First-principles data

transition-state theory on rev-vdW-DF2//r2SCAN+rVV10 predicts that the reaction Hf(NMe2)4 → C8H23HfN4* + H* (by C-H scission; Hf(NMe2)4 = tetrakis(dimethylamido)hafnium) at a full inhibitor layer of methanesulfonic acid (bound by MeSO3H → CH3SO3* + ½ H2; 5.7 per nm²) on bare Ru(0001) surface (1.57 nm² cell, gas at 10 Pa) (remark: not checked against measurements; a product has no bond to the surface, and might desorb; an inhibitor lifts off the surface, over an unknown barrier; assumes that the H is carried off; includes a rearrangement of the surface; the inhibitors move aside, over an unknown barrier; with estimated vibrations) has a common logarithm of the net per-site reaction rate in s⁻¹ at 150 °C, competition from other reactions ignored of -8.0, a common logarithm of the net per-site reaction rate in s⁻¹ at 250 °C, competition from other reactions ignored of -7.8 and a common logarithm of the net per-site reaction rate in s⁻¹ at 350 °C, competition from other reactions ignored of -7.6.
transition-state theory on rev-vdW-DF2//r2SCAN+rVV10 predicts that the reaction MoO2Cl2 → MoO2Cl* + Cl* on bare amorphous HfO2 (1.19 nm² cell, gas at 10 Pa) (remark: this method missed its lab check on sticking probabilities; no saddle was found; one patch of a glass that a learned potential made; the path is probably at a poor site; the product can fall back, so it assumes a further step that takes 1 s) has a common logarithm of the net per-site reaction rate in s⁻¹ at 150 °C, competition from other reactions ignored of -2.1, a common logarithm of the net per-site reaction rate in s⁻¹ at 250 °C, competition from other reactions ignored of -1.6, a common logarithm of the net per-site reaction rate in s⁻¹ at 350 °C, competition from other reactions ignored of -1.2 and a common logarithm of the net per-site reaction rate in s⁻¹ at 450 °C, competition from other reactions ignored of -1.0.
transition-state theory on optB88-vdW//r2SCAN+rVV10 gives the reaction [C5H7O2]* + Mo(cht)(CO)3 → [C5H7O2]Mo(cht)(CO)2* + CO (Mo(cht)(CO)3 = tricarbonyl(cycloheptatriene)molybdenum) at a full inhibitor layer of acetylacetone (enol) (bound by Hacac + OH* → C5H7O2* + H2O; 3.6 per nm²), less one molecule per cell, on amorphous Al2O3 with 7.2 OH per nm² (1.11 nm² cell, gas at 10 Pa) (remark: not checked against measurements; a lower path may exist; from a constrained structure, not a true saddle; one patch of a glass that a learned potential made; the slab has a lower form; the top may be a constrained point on the way into the layer; with estimated vibrations) a common logarithm of the net per-site reaction rate in s⁻¹ at 150 °C, competition from other reactions ignored of -25.0, a common logarithm of the net per-site reaction rate in s⁻¹ at 250 °C, competition from other reactions ignored of -20.7 and a common logarithm of the net per-site reaction rate in s⁻¹ at 350 °C, competition from other reactions ignored of -17.7.
transition-state theory on r2SCAN+rVV10 predicts that the reaction O-H* + SiH3(NiPr2) → O-SiH2(NiPr2)* + H2 (SiH3(NiPr2) = (diisopropylamino)silane) on amorphous SiO$_2$ with 4.1 OH per 100 Å² of surface (1.45 nm² cell, gas at 10 Pa) (remark: this method missed its lab check on sticking probabilities; one patch of a glass that a learned potential made; the adsorbed and transition states count from slightly different forms of the surface; the slab has a lower form; with estimated vibrations) has a common logarithm of the net per-site reaction rate in s⁻¹ at 150 °C, competition from other reactions ignored of -10.7, a common logarithm of the net per-site reaction rate in s⁻¹ at 250 °C, competition from other reactions ignored of -9.2, a common logarithm of the net per-site reaction rate in s⁻¹ at 350 °C, competition from other reactions ignored of -8.2 and a common logarithm of the net per-site reaction rate in s⁻¹ at 450 °C, competition from other reactions ignored of -7.4.
transition-state theory on r2SCAN+rVV10 gives the reaction [C4H9S]* + Ru(EtCp)2 → EtCp* + [C4H9S]Ru(EtCp) (Ru(EtCp)2 = bis(ethylcyclopentadienyl)ruthenium) at a full inhibitor layer of butanethiol (bound by BuSH + OH* → C4H9S* + H2O; 5.7 per nm²), less one molecule per cell, on wurtzite-structure (B4) CoO(0001) with 5.7 bridging OH per nm², standing in for the native oxide of cobalt (1.40 nm² cell, gas at 10 Pa) (remark: not checked against measurements; from a constrained structure, not a true saddle; the final products' energy is unknown; with estimated vibrations) a common logarithm of the net per-site reaction rate in s⁻¹ at 150 °C, competition from other reactions ignored of -71.1, a common logarithm of the net per-site reaction rate in s⁻¹ at 250 °C, competition from other reactions ignored of -57.7 and a common logarithm of the net per-site reaction rate in s⁻¹ at 350 °C, competition from other reactions ignored of -48.6.
transition-state theory on optB88-vdW//r2SCAN+rVV10 gives the reaction [C2H3O2]* + Hf(NMe2)4 → NMe2* + [C2H3O2]Hf(NMe2)3* (Hf(NMe2)4 = tetrakis(dimethylamido)hafnium) at a full inhibitor layer of acetic acid (bound by AcOH → C2H3O2* + ½ H2; 7.4 per nm²), less one molecule per cell, on bare W(110) surface (1.48 nm² cell, gas at 10 Pa) (remark: not checked against measurements; from a constrained structure, not a true saddle; the final products' energy is unknown; with estimated vibrations) a common logarithm of the net per-site reaction rate in s⁻¹ at 150 °C, competition from other reactions ignored of -62.1, a common logarithm of the net per-site reaction rate in s⁻¹ at 250 °C, competition from other reactions ignored of -51.5 and a common logarithm of the net per-site reaction rate in s⁻¹ at 350 °C, competition from other reactions ignored of -44.3.
transition-state theory on ωB97M-V//r2SCAN+rVV10 gives the reaction MoO2Br* + H2 → MoHO2* + HBr on amorphous Si$_3$N$_4$ slab with NH$_2$ and NH densities of 4.3 and 4.3 nm⁻² bearing the N-MoO$_2$Br* species left when MoO$_2$Br$_2$ reacts with N-H* and gives off HBr (1.16 nm² cell, gas at 10 Pa) (remark: not checked against measurements; its edge-sharing tetrahedra may be unusually reactive; one patch of a glass that a learned potential made; the adsorbed by-product has given its proton to another atom; the precursor's own reaction is doubtful; the slab has a lower form) a common logarithm of the net per-site reaction rate in s⁻¹ at 150 °C, competition from other reactions ignored of -11.9, a common logarithm of the net per-site reaction rate in s⁻¹ at 250 °C, competition from other reactions ignored of -9.2, a common logarithm of the net per-site reaction rate in s⁻¹ at 350 °C, competition from other reactions ignored of -7.4 and a common logarithm of the net per-site reaction rate in s⁻¹ at 450 °C, competition from other reactions ignored of -6.1.
transition-state theory on r2SCAN+rVV10 predicts that the reaction [C5H7O2]* + Mo(C6H6)2 → [C5H7O2]Mo(C6H6)* + C6H6 at a full inhibitor layer of acetylacetone (enol) (bound by Hacac → C5H7O2* + ½ H2; 3.3 per nm²) on bare Mo(110) (1.54 nm² cell, gas at 10 Pa) (remark: not checked against measurements; a structure isn't fully relaxed; from a constrained structure, not a true saddle; the separated products may be too high; the true top may be higher; with estimated vibrations) has a common logarithm of the net per-site reaction rate in s⁻¹ at 150 °C, competition from other reactions ignored of -19.4, a common logarithm of the net per-site reaction rate in s⁻¹ at 250 °C, competition from other reactions ignored of -15.1 and a common logarithm of the net per-site reaction rate in s⁻¹ at 350 °C, competition from other reactions ignored of -12.2.